Calculated properties

rev-vdW-DF2 gives AsF5 in #87 (+1% biaxial strain in the (001) plane) a length of lattice vector c of 3.873 Å, a crystallographic density Dx of 3.441 g/cc, a d_max from F to its first coordination shell of 1.936 Å and a strain perpendicular to the (001) plane of -0.066 %.

HSE gives LiKSe in #129 (+1.6% uniaxial strain along [100]) a calculated lowest direct band-gap energy E_dir of 3.621 eV.